Compound & Space group & System & Functional & Remark & ⁵³Cr quadrupolar coupling constant C$_{Q}$ [MHz] \\
\hline
α-quartz SiO$_{2}$ & - & Cr-for-Si substitution (Cr$_{\mathrm{Si}}$), charge -2, spin 2, about C2 symmetry, nucleus: Cr with 4 O at 1.97 to 1.98 Å, part of the defect and with the most spin & PBEsol on HSE06 geometries & not checked against measurements & 5.88 \\
beta-Si$_{3}$N$_{4}$ & - & Cr-for-Si substitution (Cr$_{\mathrm{Si}}$), charge +1, spin 1/2, about Cs symmetry, nucleus: Cr with 4 N at 1.77 to 1.79 Å, part of the defect and with the most spin & DD-PBE0 on HSE06 geometries & not checked against measurements & 19.2 \\
ZnGaInO$_{4}$ & P2/m & Cr-for-Ga substitution (Cr$_{\mathrm{Ga}}$), Ga and Zn ordered in rows, charge +2, spin 1/2, about Cs symmetry, nucleus: Cr with 5 O at 1.63 to 2.15 Å, part of the defect and with the most spin & DD-PBE0 on HSE06 geometries & not checked against measurements & -30.7 \\
wurtzite GaN & P63mc & Cr on Ga's site, charge +1, spin 1, about C3v symmetry, nucleus: Cr with 4 N at 1.87 to 1.88 Å, part of the defect and with the most spin & PBEsol on HSE06 geometries & not checked against measurements & -1.05 \\
wurtzite ZnO & P6$_{3}$mc & Cr-for-Zn substitution (Cr$_{\mathrm{Zn}}$), charge +2, spin 1, about C3v symmetry, nucleus: Cr with 4 O at 1.78 to 1.79 Å, part of the defect and with the most spin & HSE & not checked against measurements & -0.29 \\
4H-SiC & - & Cr-for-Si substitution (Cr$_{\mathrm{Si}}$), 4H polytype, charge -1, spin 3/2, on the quasi-cubic site of Si, about Cs symmetry, nucleus: Cr with 4 C at 2.00 to 2.03 Å, part of the defect and with the most spin & PBEsol on HSE06 geometries & not checked against measurements & 24.4 \\
m-HfO$_{2}$ & - & Cr-for-Hf substitution (Cr$_{\mathrm{Hf}}$), charge 0, spin 1, about C1 symmetry, nucleus: Cr with 6 O at 1.80 to 2.28 Å, part of the defect and with the most spin & DD-PBE0 on HSE06 geometries & not checked against measurements & 23.4 \\
c-Si & - & substitutional Al dopant next to an interstitial Cr atom (Al$_{\mathrm{Si}}$–Cr$_{\mathrm{i}}$), charge +1, spin 2, about Cs symmetry, nucleus: Cr with 1 Al at 2.48 Å and 9 Si at 2.53 to 2.83 Å, part of the defect and with the most spin & DD-PBE0 on HSE06 geometries & not checked against measurements & 13.8 \\